Simulation summary

Compound	Symmetry	Case	Theory	Calculated band gap [eV]	lab value
TiNb5N3	Cm, No. 8	-	DFT-HSE06	0.00	-
Sc6As2PSe3	C2/m, No. 12	-	HISS+SOC	0.00	-
3R-NbSe2	R3m, No. 160	-0.5% [11-20] uniaxial strain	DFT-r2SCAN	0.00	unstrained NbSe2 (trigonal prismatic polymorph): band gap = 0 eV (a metal, no gap)
Ti2CoRuPt2Al2	C222, No. 21	-	DFT-HSE06	0.00	-